Nb3S5 [No. 1], neutral S vacancy (V_{S}) (site 5 of 10), 32 atoms per supercell by r2SCAN => mean radial shift ⟨Δr⟩ of the defect's first neighbours (negative if inward) 0.007 Å, largest displacement magnitude among host-lattice atoms 0.073 Å